formula	space group	functional	result
V12FeSi3	Pmmm	DFT (r2SCAN)	mean Bader charge on vanadium atoms 0.49 e; mean Bader charge on iron atoms -1.40 e; mean Bader charge on silicon atoms -1.48 e
Ba4PtRe2O12	C2/m	DFT (r2SCAN)	mean Bader charge on barium atoms 1.63 e; mean Bader charge on platinum atoms 0.92 e; mean Bader charge on rhenium atoms 3.04 e; mean Bader charge on oxygen atoms -1.13 e
Al2 Au2 Pd1	Cmc2_1	DFT (r2SCAN)	mean Bader charge on palladium atoms -0.97 e; mean Bader charge on gold atoms -1.38 e; mean Bader charge on aluminum atoms 1.87 e
Y2CuAl2	C2/m	DFT (r2SCAN)	mean Bader charge on yttrium atoms 1.54 e; mean Bader charge on copper atoms -1.86 e; mean Bader charge on aluminum atoms -0.61 e
As1 Ca1 F5	P2_1/c	DFT (r2SCAN)	mean Bader charge on calcium atoms 1.71 e; mean Bader charge on arsenic atoms 2.10 e; mean Bader charge on fluorine atoms -0.76 e
Sc2Zn3In3	Pmmm	DFT (r2SCAN)	mean Bader charge on scandium atoms 1.41 e; mean Bader charge on zinc atoms -0.43 e; mean Bader charge on indium atoms -0.51 e
BiAlS	C2/m	r²SCAN+rVV10	mean Bader charge on bismuth atoms -0.42 e; mean Bader charge on aluminum atoms 2.04 e; mean Bader charge on sulfur atoms -1.62 e
F6 K1 Na2 Sb1	R3	DFT (r2SCAN)	mean Bader charge on potassium atoms 0.90 e; mean Bader charge on sodium atoms 0.90 e; mean Bader charge on antimony atoms 2.21 e; mean Bader charge on fluorine atoms -0.82 e
rhombohedral Ca3SiO5	-	DFT (r2SCAN)	mean Bader charge on calcium atoms 1.59 e; mean Bader charge on silicon atoms 3.30 e; mean Bader charge on oxygen atoms -1.61 e
B7 Bi3 O12	P-1	DFT (r2SCAN)	mean Bader charge on bismuth atoms 0.77 e; mean Bader charge on boron atoms 2.44 e; mean Bader charge on oxygen atoms -1.61 e
WNi5Rh2	C2/m	DFT (r2SCAN)	mean Bader charge on tungsten atoms 0.97 e; mean Bader charge on nickel atoms -0.01 e; mean Bader charge on rhodium atoms -0.46 e
Ge2 Pd1 Sn1 Sr1	I4mm	DFT (r2SCAN)	mean Bader charge on strontium atoms 1.42 e; mean Bader charge on palladium atoms -0.77 e; mean Bader charge on tin atoms -0.15 e; mean Bader charge on germanium atoms -0.25 e
Al5 Pd2	C2/c	DFT (r2SCAN)	mean Bader charge on palladium atoms -3.33 e; mean Bader charge on aluminum atoms 1.33 e
Ga7 Ni1 Y2	P4mm	DFT (r2SCAN)	mean Bader charge on yttrium atoms 1.67 e; mean Bader charge on nickel atoms -0.83 e; mean Bader charge on gallium atoms -0.36 e
C2H9BKN	P2_1/c	r²SCAN+rVV10	mean Bader charge on potassium atoms 0.85 e; mean Bader charge on boron atoms 1.93 e; mean Bader charge on carbon atoms 0.35 e; mean Bader charge on nitrogen atoms -1.42 e; mean Bader charge on hydrogen atoms -0.23 e
Br6 Pb1 Tl1 U1	P-31c	r²SCAN+U	mean Bader charge on thallium atoms 0.75 e; mean Bader charge on lead atoms 1.22 e; mean Bader charge on uranium atoms 2.02 e; mean Bader charge on bromine atoms -0.66 e